First-principles data

rVV10 run on ordered NiTe0.25S0.75 (space group No. 6), uniaxial [100] strain of +1.5%, laterally clamped finished: density of states within about 0.2 eV of the Fermi level = 0.816 states/eV per atom, energy relative to the unstrained cell = 1.315 meV/atom, uniaxial stress, positive in tension = 1.479 GPa
BEEF-vdW run on PtNi2Ge4 (space group No. 166) finished: volume = 16.1 Å³/atom